Calculated properties

When a substitutional W impurity at the Nb site in Zr3NbC2N2 (R-3m, No. 166) (1 in 4) is calculated with PBEsol+DMFT, the maximum long-time d-shell magnetic moment in the paramagnetic phase is 0.037 μ_B and the maximum short-time (τ = 0) d-shell moment is 1.654 μ_B.
When the (010) surface of Cu2HgGeSSe3 (Cm) (4.0 Å film) is calculated with LDA, the ionization potential is 5.74 eV.
When a substitutional Ge impurity at the B site in AlBNP (Pmc2_1, No. 26) (1 in 8) is calculated with r2SCAN+SOC, the ΔE_sub is 2.34 eV.
When TaRuAu (I4mm, No. 107) is calculated with r²SCAN, the cell parameter a is 3.310 angstrom, the c-axis length is 8.939 angstrom, the mass per unit volume is 16.24 g/cm^3, the average nearest-neighbour interatomic distance is 2.699 angstrom and the minimum interatomic distance is 2.641 angstrom.